Calculated properties

hydrogen in palladium with a vacancy concentration of 200 ppm at +0.6 GPa and 25 °C by PBE (remark: positive pressure is hydrostatic tension) → migration barrier 0.246 eV, trap's binding energy 0.148 eV
Lu2TeO6 in P321 by r2SCAN → formation energy -2.7 eV/atom
Ba2CuSi in Pmmn, (103) surface by r2SCAN → work function 2.8 eV
Rh2PbGe in Pmmn, (001) surface by r2SCAN → adsorption energy of H by r2SCAN -0.21 eV, adsorption energy of CH3 by r2SCAN 1.08 eV, adsorption energy of H less that of CH3 by r2SCAN -1.30 eV
TaMo (B<sub>2</sub>) for Mo richness = 0 by PBE → mean surface stress 1.49 N/m
Sn<sub>2</sub>P<sub>2</sub>Se<sub>6</sub> in P2<sub>1</sub>/c by r2SCAN+rVV10 → density 4.97 g/cm³, energy above competing phases 12 meV/atom, cohesive energy 3.32 eV/atom [experiment: density = 5.056 g/cm³ (single crystal, calculated from X-ray cell)]
TaS<sub>2</sub>Br<sub>2</sub> in P-1 by HSE06+D3 → volume 23 Å³/atom
BeTe in F-43m by HSE06 → formation energy -0.5 eV/atom
CuFe<sub>2</sub>S<sub>6</sub> in P2<sub>1</sub>/c, (100) face, another cut, no spin by r2SCAN+rVV10 → surface energy 1.2 J/m2
200 nm grain size Cu–0.15% Zr with Σ5(310) CSL boundaries by PBE activation and segregation energies in a Korhonen-type stress, solute and void model → log10 of the lifetime in hours 6.40
Si–Si(O)(O) dimer capped with F on the left and CH<sub>3</sub> on the right at a strain of +1% by PBE → strain and crowding energy 0.92 eV per dimer
rock-salt LaN in Fm-3m by PBE → magnetic moment 0.0 μB/atom